Simulation summary

Calculations on a carbon vacancy defect in 4H-silicon carbide (P6_3mc) (k-type C site, M = 1 μB (q = +1), M = 0 μB (q = 0), metastable structure at q = 0) with r2SCAN meta-GGA (remark: a lower electronic state was found; such values missed their lab check) yield a Franck–Condon relaxation energy in charge state +1 after a vertical transition from charge state 0 of 0.68 eV, a Huang–Rhys S of the final charge state +1 after a vertical transition at the geometry of charge state 0 of 16, a ħΩ (charge +1, +1/0 configuration coordinate) of 39 meV, a Franck–Condon relaxation energy in charge state 0 after a vertical transition from charge state +1 of 0.62 eV, a Huang–Rhys S of the final charge state 0 after a vertical transition at the geometry of charge state +1 of 14 and a ħΩ (charge 0, +1/0 configuration coordinate) of 41 meV.
With rev-vdW-DF2 on r2SCAN+rVV10 geometries, we obtain for the reaction Si-O + H2O → Si-OH + H-O of one molecule with one Si-O bond in organosilicate glass (SiCOH) with one methyl group to each Si (modelled as Si22C22O33H66) (at one 1.63 Å bond picked as typical, with the attacked Si bonded to 3 O and 1 C, and the leaving O to 2 Si at an angle of 130° to the bond) (remark: the same calculation in r2SCAN+rVV10 missed its lab check on reaction energies; the glass is a bond-switching model) a reaction energy relative to the gas-phase molecule and the pristine glass (negative = exothermic) of 0.13 eV.
Calculations on a pair of neutral Ar and Ru atoms in vacuum (state: lowest found, energy reference: free atoms) with scalar-relativistic PBE0 (remark: not checked against measurements) yield an interaction energy ΔE_int at 3.25 Å of 0.045 eV.
With DFT (PBEsol), we obtain for (Al, P) co-doped rutile TiO2 with 1 Al and 1 P on Ti sites in 16 formula units (most stable of the configurations considered, sp. gr. P1, a ≤ b (ideal rutile axes), single domain at 0 K, cell fixed at its stress-free shape and volume) (remark: the same calculation in r2SCAN+rVV10 missed its lab check; the rutile cell can't hold a distortion that may lower it; the cell is polar, so this may be a frozen ferroelectric's response; undoped rutile TiO2 comes out much too soft) an effective dielectric constant along the c axis over a ±1 MV/cm field range of 163, an induced polarization P_ind at E = 1 MV/cm (along c, stiffer polarity) of 11.26 μC/cm², a charged energy density at 1 MV/cm along c, in the less polarisable sense of 4.94 J/cm³, a P(1 MV/cm) − P(0) along c in the softer sense of 17.49 μC/cm² and an electrostatic energy density stored under a field of 1 MV/cm applied in the softer sense of the c axis of 5.89 J/cm³.
Calculations on SiCl2I2 adsorbed on Si-terminated ZrSi2(021) (axes c < a < b) with detailed balance with unit sticking on r2SCAN+rVV10//rev-vdW-DF2 (remark: the same calculation in rev-vdW-DF2 missed its lab check on binding energies) yield a log10 of the thermal desorption rate constant k_des in s⁻¹ at 200 °C of 10.3, a log10 of the thermal desorption rate constant k_des in s⁻¹ at 300 °C of 11.3 and a log10 of the thermal desorption rate constant k_des in s⁻¹ at 400 °C of 11.9.
With DFT (PBEsol), we obtain for Zn-Si codoped zincblende GaN with 4.17% and 4.17% of the cations replaced, respectively (relaxed lattice parameters and positions (zero stress), one Ga44Zn2Si2N48 SQS, no configurational averaging) (remark: not checked against measurements) an energy relative to the wurtzite phase of 15.7 meV per formula unit.
With r2SCAN with HSE06 band edges, we obtain for Gd on Y's site in cubic Y2O3 (Ia-3) (on the 24d site with 6 O neighbours at a mean 2.28 Å) (remark: a further charge may be stable) an only stable charge state of 0.00 e.
With rev-vdW-DF2, we obtain for W in place of one Mo atom 4.6 Å below the Mo/Si-terminated tetragonal MoSi2(110) surface a W height above the topmost atoms of the clean surface of -4.55 Å, a distance of W from the ideal lattice position of 0.01 Å, a W–Si NN distance of 2.61 Å, a Bader charge of the tungsten atom of 0.06 e and a Δr_max (host atoms) of 0.02 Å.
Calculations on an oxygen vacancy defect in m-zirconium oxide (charge -1, spin 1/2, on the O site with 4 Zr at a mean 2.21 Å, about C1 symmetry, nucleus: Zr with 6 O at 2.03 to 2.32 Å, 3.31 Å from the atom with the most spin) with PBEsol on HSE06 geometries (remark: hardly checked against measurements for such a metal; the orbital term is left out, and may be large; the isotropic part lacks core polarization) yield an axial hyperfine parameter b of ⁹¹Zr (defined by A∥ = a + 2b) of 3.18 MHz.
Calculations on O-site N with added H close to the a-HfO2/a-InGaZn4O7 interface (in the amorphous InGaZn4O7, 0.5 Å away from interface 1) with r2SCAN meta-GGA (remark: one site in one model; the passivant doesn't stay bonded at the defect; a nearby site is lower; a lower state of another sort isn't counted; includes a wider rearrangement of the stack; its depth differs with its charge; not checked against measurements) yield an energy gain on capture of a free H atom (positive if bound), Fermi level at the a-InGaZn4O7 valence band maximum of 6.26 eV.
With r2SCAN+rVV10, we obtain for Ba-site-substituted BaZrO3 in the perovskite structure (6 Ca per 8 f.u.) (one SQS supercell, lattice and ions fully relaxed) (remark: not checked against measurements; the perovskite cell's tilts and polarity may come from its cation order) a ΔE vs. 0.25 BaZrO3 (perovskite) + 0.75 CaZrO3 (perovskite) of 140.6 meV per formula unit.
With rev-vdW-DF2, we obtain for subsurface interstitial N under the Cu(100) surface (1.7 N atoms/nm², most stable site 2.15 to 4.3 Å deep) a Δr_max (host atoms) of 0.23 Å and an elastic strain energy stored in the host lattice of 0.46 eV.
Calculations on the gas-phase dissociative electron attachment e⁻ + ZrCpCl3 → ZrCl3 + Cp⁻ with r2SCAN-D4//ωB97X-D3(BJ) (remark: not checked against measurements) yield a thermochemical onset at 0 K of 2.35 eV.
With LAK ΔSCF on r2SCAN geometries, we obtain for an O atom (bonded to 1 Ti at 1.98 Å and 2 Zr at 2.08 to 2.17 Å; 0.9 Å from the defect's centre; 2.0 Å into the monoclinic ZrO2(010) from the electrode's outer plane) at an O vacancy (2.0 Å into the monoclinic ZrO2(010) from the electrode's outer plane) in a stack of monoclinic ZrO2(010) between TiN(001) electrodes with 5.5 more O per nm² (remark: atoms' shifts narrowly missed their lab check; one small model of the interface; includes a wider rearrangement of the stack; atoms move off their sites; the defect has rebonded away from its first site; the shift's zero is unsure by a few tenths of an eV) a ΔEB(O 1s) with respect to the mean EB 3 to 5.5 Å from the metal in monoclinic ZrO2(010) without the defect of -0.16 eV.
With DFT (PBEsol), we obtain for wurtzite-structure GaN containing 8.33 at.% calcium and 8.33 at.% hafnium relative to total cations (relaxed lattice parameters and positions (zero stress), one Ga40Ca4Hf4N48 SQS, no configurational averaging) (remark: the same calculation in HSE06 missed its lab check) a calculated VBM–CBM gap (counting any defect levels) of 1.61 eV.
With HSE06 on r2SCAN geometries, we obtain for an O atom (bonded to 1 Ga and 2 Zn; 3.48 Å from the defect) at an O vacancy (charge +2; the missing O was bonded to 1 Ga and 2 Zn; nearest metals Zn at 2.0 Å, Ga at 2.0 Å, Zn at 2.5 Å, Zn at 3.2 Å and Ga at 3.2 Å) in a-GaZnO (Ga:Zn = 1:5) (remark: such values missed their lab check; a learned potential made the glass; the sign means little, as η is near 1) a ¹⁷O QCC (C_Q) of -4.40 MHz.